First-principles data

## MgCdSe2 (P3m1), (11-20) surface, 8.6 Å film
PET-OMat-S+D3(BJ) (machine-learned potential) results
surface energy per unit area: 0.49 J/m2

## hexagonal Ni$_{2}$SeS (P-6m2, hexagonal), (11-20) slab, 7.1 Å thick film
BLYP results
remark: doubtful: it includes the strain energy of another functional's geometry
surface energy per unit area: -0.41 J/m2

## rhombohedral In$_{3}$Ga$_{2}$P$_{2}$As$_{3}$ (R3m, rhombohedral), (11-20) slab, 6.2 Å thick film
GGA-PBEsol results
surface energy per unit area: 0.67 J/m2

## monoclinic InScAl$_{2}$O$_{6}$ (P2$_{1}$/c, monoclinic), (001) slab, 10.3 Å thick film
vdW-DF-cx results
remark: doubtful: it includes the strain energy of another functional's geometry
surface energy per unit area: 1.40 J/m2

## FeNiB2 (P21/m), (010) surface, 6.0 Å film
GGA-PBEsol results
remark: doubtful
surface energy per unit area: 3.30 J/m2

## PbCdSeTe (R3m), (11-20) surface, 8.5 Å film
PET-MAD-S 1.6 (machine-learned potential) results
surface energy per unit area: 0.23 J/m2

## trigonal InGaN$_{2}$ (P3m1, trigonal), (11-20) slab, 6.7 Å thick film
GGA-PBEsol results
surface energy per unit area: 1.40 J/m2

## CuPt-ordered In2SbAs (R3m), (11-20) surface, 6.8 Å film
RPBE results
remark: doubtful: it includes the strain energy of another functional's geometry
surface energy per unit area: 0.33 J/m2

## rhombohedral ZnS (R3m, rhombohedral), (11-20) slab, 9.6 Å thick film
Stillinger-Weber (force field) results
surface energy per unit area: 1.19 J/m2

## tetragonal Nb$_{5}$Te$_{4}$ (I4/m, tetragonal), (001) slab, 7.3 Å thick film
GGA-PBE results
remark: doubtful: it includes the strain energy of another functional's geometry
surface energy per unit area: 0.99 J/m2

## rutile VO2 (P42/mnm), (001) surface, 5.7 Å film
GGA-PBE results
surface energy per unit area: 0.97 J/m2

## hexagonal ScAgGe (P-62m, hexagonal), (10-10) slab, 3.9 Å thick film
GGA-PBEsol results
surface energy per unit area: 1.55 J/m2

## alpha-quartz BeF$_{2}$, (0001) slab, 12.2 Å thick film
GGA-PBE results
remark: doubtful: it includes the strain energy of another functional's geometry
surface energy per unit area: 1.14 J/m2

## HfWO4 (Cmmm), (010) surface, 10.5 Å film
r²SCAN results
remark: doubtful: it includes the strain energy of another functional's geometry
surface energy per unit area: 0.98 J/m2

## orthorhombic TiO$_{2}$ (Pnma, orthorhombic), (001) slab, 4.5 Å thick film
GGA-PBE results
surface energy per unit area: 0.74 J/m2
observed: TiO2 (rutile, P42/mnm): mean surface energy = 2.2 J/m² (calorimetry)

## trigonal Ga$_{2}$AsSb (P3m1, trigonal), (11-20) slab, 8.3 Å thick film
PET-OMAD-S (machine-learned potential) results
surface energy per unit area: 0.47 J/m2